Simulation summary

Within r²SCAN, Y(Al)–C(Al) in alpha-Al2O3 (in its lowest form at each charge) (remark: not checked against measurements) is found to have a donor level (+1/0) above Ev of 3.78 eV, a d(ET − EV)/dp, +1/0 level of -11 meV/GPa and a shift per unit pressure of the (+1/0) trap depth measured from the conduction band edge, EC − ET of 60 meV/GPa. N(O)–La(Zr) in monoclinic ZrO2 (P2_1/c, monoclinic) (in its lowest form at each charge) was studied in DD-r2SCAN (remark: the supercell may bias an open shell's anisotropy; not checked against measurements), where its lowest principal value of the defect elastic dipole, q = +1, Fermi energy at the valence-band maximum (expansion positive) equals 14.0 eV, its second-largest principal value of the elastic dipole tensor Pij at q = +1 with the Fermi level at the valence band edge (positive sign for expansion) equals 22.6 eV and its largest principal value of the elastic dipole tensor in charge state +1 with the Fermi level at the VBM (positive for lattice expansion) equals 28.9 eV. Within r2SCAN+rVV10, antipolar orthorhombic (Pbca) Hf0.5Zr0.5O2 with Sr on 6.25% of the cation sites and compensating vacancies on 3.12% of the O sites (clamped to the polar phase's (001) plane at +2% biaxial strain, in its own lowest orientation, one quasi-random Hf15Zr15Sr2O62 cell) is found to have a volume per cation site of 34.28 Å3 and a mean of the two in-plane normal stresses (positive in tension) of 5.1 GPa. Within PBEsol ΔSCF on r2SCAN geometries, a W atom (bonded to 2 O at 2.02 to 2.10 Å and 7 W at 2.67 to 3.20 Å; bonded to the added O; in the electrode's outer plane) at interstitial O (1.3 Å outside the electrode's outer plane) in a stack of sandwich of non-crystalline Al2O3 between tungsten (110) slabs enriched in oxygen by 6.2 atoms per nm² (remark: atoms' shifts narrowly missed their lab check; one small model of the interface; the stack has a lower, rebuilt form) is found to have a W 4f chemical shift relative to the same atom in the absence of the defect of 0.52 eV, an initial-state contribution to the W 4f core-level shift relative to the same atom without the defect of 0.55 eV and a final-state contribution to the W 4f core-level shift relative to the same atom without the defect of -0.03 eV.